Computed values

With ωB97M-V//ωB97X-D3(BJ), we obtain for Cl⁺ elimination from PbCl2⁺ in vacuum to yield PbCl (remark: not checked against measurements) a dissociation energy at 0 K of 6.36 eV.

With ωB97M-V//ωB97X-D3(BJ), we obtain for the AlCl + H2O⁺ product channel in the gas-phase dissociation of AlCl(OH2)⁺ (remark: not checked against measurements) a dissociation energy at 0 K of 5.08 eV.

Calculations on Br⁺ elimination from MoCl3Br⁺ in vacuum to yield MoCl3 with ωB97M-V//ωB97X-D3(BJ) (remark: not checked against measurements) yield a dissociation energy at 0 K of 5.45 eV.

With ωB97M-V//ωB97X-D3(BJ), we obtain for the dissociation of gas-phase YH2⁺ into YH⁺ and H (remark: not checked against measurements) a dissociation energy at 0 K of 2.78 eV.

Calculations on the gas-phase dissociation TaMeCl2⁻ → TaCl2⁻ + CH3 with ωB97M-V//ωB97X-D3(BJ) (remark: not checked against measurements; a ground state's spin is unsure) yield a dissociation energy at 0 K of 2.55 eV.

With ωB97M-V//ωB97X-D3(BJ), we obtain for GeFCl3⁻(g) → GeCl3⁻(g) + F(g) (remark: not checked against measurements) a dissociation energy at 0 K of 3.10 eV.

With ωB97M-V//ωB97X-D3(BJ), we obtain for the gas-phase dissociation Ga(tBu)3⁺ → Ga(tBu)2 + tBu⁺ (remark: not checked against measurements) a dissociation energy at 0 K of 1.93 eV.

With ωB97M-V//ωB97X-D3(BJ), we obtain for the gas-phase dissociation MeSO3H⁻ (in loosely held pieces) → SO2(OH)⁻ + CH3 (parent molecule: methanesulfonic acid) (remark: not checked against measurements) a dissociation energy at 0 K of 0.13 eV.

With ωB97M-V//ωB97X-D3(BJ), we obtain for the gas-phase dissociation AsCl⁺ → As⁺ + Cl (remark: not checked against measurements; an atom's spin-orbit lowering may be too small) a dissociation energy at 0 K of 3.91 eV.

Calculations on the gas-phase dissociation Ir(allyl)(CO)⁺ → Ir(CO)⁺ + allyl with ωB97M-V//ωB97X-D3(BJ) (remark: not checked against measurements; unsure, as CCSD(T) disagrees) yield a dissociation energy at 0 K of 4.01 eV.

Calculations on the gas-phase dissociation POCl⁺ → PO⁺ + Cl with ωB97M-V//ωB97X-D3(BJ) (remark: not checked against measurements) yield a dissociation energy at 0 K of 1.08 eV.

With ωB97M-V//ωB97X-D3(BJ), we obtain for the gas-phase dissociation SiH3(SMe)⁺ → SiH2(SMe) + H⁺ (remark: not checked against measurements) a dissociation energy at 0 K of 8.35 eV.